{"formula": "B1 magnesia", "case": "N replacing O neighboring a missing Mg atom, charge 0, spin 1/2, about Cs symmetry, nucleus: Mg with 5 O at 2.01 to 2.09 Å, 2.82 Å from the atom with the most spin", "xc": "PBEsol on HSE06 geometries", "remark": "this charge is never the stable one; the isotropic part lacks core polarization", "isotropic ²⁵Mg hyperfine coupling a [MHz]": -0.49, "axial ²⁵Mg hyperfine coupling b (A∥ = a + 2b) [MHz]": -0.28}